We ran r²SCAN on WScO<sub>4</sub> [C2/m, #12] and found that its enthalpy of formation is -2.9 eV per atom.